Formula  Case  Theory  Remark  Result
a-Al<sub>3</sub>O<sub>3</sub>N  reaction Al-O + HCl → Al-Cl + H-O of one molecule with one Al-O bond, one site picked for a low-lying product, d(Al–O) = 1.7 Å, ∠Al–O–Al = 166°, attacked Al bound to 4 O, leaving O to 2 Al  r2SCAN on r2SCAN+rVV10 geometries  the same calculation in r2SCAN+rVV10 missed its lab check on reaction energies; a learned potential made the glass; other bonds change too; the search is unsure in glasses with a metal; the molecule falls apart with no barrier; the attacked bond doesn't fully break  ΔE<sub>r</sub> with respect to the isolated gas molecule and the empty glass host (exothermic if < 0) 0.46 eV
Co–I bond scission of CoI* to Co* + I* over Co(0001)  -  optB88-vdW//rev-vdW-DF2  this method puts whole depositions too far uphill  Δ<sub>r</sub>E for separately adsorbed species -0.12 eV
reaction CO<sub>2</sub>* → CO* + O* on Al-terminated D023-ZrAl<sub>3</sub>(110)  -  rev-vdW-DF2  not checked against measurements  Δ<sub>r</sub>E for separately adsorbed species -1.17 eV
the reaction H2* + I* → HI* + H* on Si/Ti-terminated Ti5Si3(0001)  -  optB88-vdW//rev-vdW-DF2  not checked against measurements; the program warned about an electronic state  Δ<sub>r</sub>E for separately adsorbed species 1.17 eV
the reaction cyclo[CCHCHCHCHCH]* → cyclo[CCCHCHCHCH]* + H* on Pt(111)  -  optB88-vdW//rev-vdW-DF2  not checked against measurements  Δ<sub>r</sub>E for separately adsorbed species -0.06 eV
TiN(100) surface without adsorbates  reaction AlMe2* → AlMe* + Me* (further dissociation; following AlMe3 → AlMe2* + Me*; the grafted Al is bonded to one N of the surface), surface cell area 1.16 nm²  RPBE//r2SCAN+rVV10  not checked against measurements; its electronic state is in doubt  reaction energy (negative = exothermic) 0.99 eV
clean Ge(001)-(2×1) apart from the reaction site  reaction Cl* + H* → HCl(g) (recombinative desorption) at facing atoms of two dimer rows (Ge-Cl and Sn-H), surface cell area 2.56 nm²  RPBE//r2SCAN+rVV10  not checked against measurements  E<sub>rxn</sub> to fully separated products 0.63 eV; surface reaction energy excluding product desorption 0.64 eV; energy of desorption of the gaseous product -0.01 eV
*HCOOH → *CHOH + *O on C<sub>2</sub>H<sub>5</sub>*-precovered Ru(0001), 4.9 C<sub>2</sub>H<sub>5</sub>* nm⁻²  1.02 nm² surface supercell  RPBE//rev-vdW-DF2  not checked against measurements; the layer rearranges into a higher form than its reference, and a lower one may exist; an adsorbed state may be short-lived; the layer has a lower arrangement that the search missed; the search may have missed a lower arrangement of the layer  Δ<sub>r</sub>E for separately adsorbed species 0.09 eV